When trigonal Ga4Al4As5Sb3 (P3m1) is calculated with GGA-PBEsol, the computed energy gap between occupied and unoccupied states is 0.000 eV.
We ran DFT-LDA on In substituting for Ge in Cd2GeAs4 (Pnma) (1 in 4) and found that its computed energy gap between occupied and unoccupied states is 0.000 eV.